Calculated properties

r²SCAN gives ordered Mg₀.₅Zn₀.₅O in P-4m2, tetragonal (under uniaxial strain of +1% in the [001] direction) a volume of 11.8 Å³ per atom.